| compound | space group | case | functional | remark | surface energy [J/m²] |
|---|---|---|---|---|---|
| orthorhombic V5Ge | #65 | (010) facet, 6.1 Å thin film | r2SCAN-L | doubtful: it includes the strain energy of another functional's geometry | 3.1 |
| SrPdZnGa2 | I-4m2 | (100) surface, 8.7 Å film | r2SCAN+D3(BJ) | - | 1.2 |
| monoclinic BaSI | #12 | (010) facet, 9.5 Å thin film | r2SCAN+D4+SOC | doubtful: it includes the strain energy of another functional's geometry | 0.3 |
| trigonal Co2NiCu | #156 | (11-20) facet, 7.4 Å thin film | EAM (force field) | - | 2.1 |